Calculated properties

Formula, Symmetry, Functional, Remark, Energy relative to the composition-weighted average of YTiN₂ and YZrN₂ in their R3̄m forms [meV atom⁻¹]
Y3ZrTi2N6, C2/m, WC, doubtful: it includes the strain energy of another functional's geometry, 15.09